First-principles data

formula; case; functional; remark; result
the reaction Mo((CH3)3CN)2(N(CH3)2)2* + H* → Mo((CH3)3CN)2(N(CH3)2)* + HN(CH3)2* on Mo(321); -; harmonic transition-state theory on RPBE//rev-vdW-DF2; only an estimate, as no saddle converged; "log₁₀(k1/s⁻¹), forward step, per site with θ = 1 for each adsorbed reactant, T = 200 °C -11.2; log₁₀(k1/s⁻¹), forward step, per site with θ = 1 for each adsorbed reactant, T = 300 °C -7.1; log₁₀(k1/s⁻¹), forward step, per site with θ = 1 for each adsorbed reactant, T = 400 °C -4.3; common logarithm of the rate constant of the back reaction in s⁻¹ per site, at 300 °C and unit coverages -20.9"
a free-standing (011) film of 8 cation layers cut from polar orthorhombic (Pca21) ZrO2; polar axis c, in-plane lattice relaxed, with areas as cut, with 1 × (OH⁻ added on the positive face and H⁺ added on the negative face) per 38 Å² cell; r2SCAN on r2SCAN+rVV10 geometries; "not checked against measurements; sensitive to the arrangement of H"; vacuum level on the side the polarization points toward minus that on the opposite side 0.86 eV
Σ55 (756)[11-2] symmetric tilt grain boundary in fcc Cu; -; r²SCAN; this method missed its lab check; "grain-boundary energy γGB 0.733 J/m2; excess volume divided by interface area, δV 0.20 angstrom"
SiBrI2* → SiI2* + Br* on Si-terminated TiSi(210) (b < c < a); -; harmonic transition-state theory on optB88-vdW//rev-vdW-DF2; "the same calculation in rev-vdW-DF2 missed its lab check on barriers; no saddle was found on the path"; "decadic logarithm of the forward rate coefficient in s⁻¹ at 200 °C 12.6; decadic logarithm of the forward rate coefficient in s⁻¹ at 300 °C 12.7; decadic logarithm of the forward rate coefficient in s⁻¹ at 400 °C 12.8"